C replacing O, plus added H, near the interface of an amorphous Al2O3 layer on amorphous InGa3Zn2O8, 5.9 angstroms inside the InGa3Zn2O8 (amorphous) from interface 1 | HISS (remark: one site in one model; the glass itself may hold the carrier; the passivant doesn't stay bonded at the defect; includes a wider rearrangement of the stack; an unsure charge correction; the same calculation in HSE06 missed its lab check) | ε(+5/+1) − E_VBM, a-InGa3Zn2O8 3.78 eV